DFT results

When a neutral Ag vacancy (site 3 of 4) in Ag7Al (P-1, no. 2) (supercell of 24 atoms) is calculated with r2SCAN+rVV10, the D(E) averaged from about 0.4 eV below to about 0.4 eV above EF is 0.270 states/eV per atom.
When Ba3Mg2Cd2Au4 (Imm2, no. 44) is calculated with DFT (LDA), the D(E) averaged from about 0.4 eV below to about 0.4 eV above EF is 0.519 states/eV per atom.